Computed values

compound & space group & case & method & remark & surface energy per unit area [J/m2] \\
\hline
CuBSe2 & Pna2_1, #33 & (010) slab, slab thickness = 3.7 Å & HSE06 hybrid DFT & - & 0.20 \\
CuZn2P2O8 & P-1 & (001) surface, 12.3 Å film & SevenNet-0 (machine-learned potential) & - & 0.22 \\
AgAl3 & Pmmn, #59 & (010) slab, slab thickness = 6.0 Å & PET-MAD-S 1.6 (machine-learned potential) & - & 1.12 \\
WRh3 & Pmmn & (100) surface, 4.3 Å film & HISS & doubtful: it includes the strain energy of another functional's geometry & 2.73 \\
ZrGe & Pnma & (001) surface, 13.4 Å film & DFT-LDA & doubtful: it includes the strain energy of another functional's geometry & 1.66 \\
Sr2MnO3Cl & P4/nmm, #129 & (100) slab, slab thickness = 5.8 Å & PET-OMat-S (machine-learned potential) & - & 0.81 \\
LaMnRuP2 & I-4m2 & (100) surface, 8.0 Å film & DFT (PBEsol) & - & 1.78 \\
SrCaAuN & Cmcm, #63 & (110) slab, slab thickness = 10.8 Å & DFT (PBEsol) & - & 1.03 \\
Sr2P & R-3m, #166 & (11-20) slab, slab thickness = 8.8 Å & HSE06 hybrid DFT & doubtful: it includes the strain energy of another functional's geometry & 0.58 \\
CaSn2S3 & I4/mmm, #139 & (110) slab, slab thickness = 5.7 Å & r²SCAN+SOC & doubtful: the reference from which the result counts may be unsound & 0.14 \\
Y2PTe & P63/mmc & (11-20) surface, 8.1 Å film & DFT-LDA & doubtful: it includes the strain energy of another functional's geometry & 1.33 \\
Zn6S5Se & P31m & (10-10) surface, 17.2 Å film & GAM & doubtful: it includes the strain energy of another functional's geometry & 0.36 \\